* monoclinic HfO2 (P21/c), Nb on Hf's site next to interstitial N, charge -1, spin 1/2, about C1 symmetry, nucleus: O with 3 Hf at 2.14 to 2.24 Å and 1 Nb at 2.23 Å, 2.23 Å from the atom with the most spin: PBEsol on HSE06 geometries (remark: this charge is never the stable one) ¹⁷O isotropic hyperfine coupling constant 0.47 MHz, A_dip(¹⁷O) (A∥ = A_iso + 2A_dip) -4.36 MHz, eQV_zz/h at the ¹⁷O nucleus -1.00 MHz, atomic spin population (Voronoi partitioning) 0.044 electrons
* sapphire (Al2O3), Ga–Zn defect pair (Ga_Al–Zn_Al), charge +1, spin 1, about C1 symmetry, nucleus: O with 3 Al at 1.89 to 1.96 Å and 1 Zn at 2.07 Å, 2.63 Å from the atom with the most spin: PBEsol on HSE06 geometries (remark: HSE06, which gave the structure, may spread the hole too far) ¹⁷O isotropic hyperfine coupling constant -8.94 MHz, A_dip(¹⁷O) (A∥ = A_iso + 2A_dip) -17.7 MHz, eQV_zz/h at the ¹⁷O nucleus -3.76 MHz, atomic spin population (Voronoi partitioning) 0.233 electrons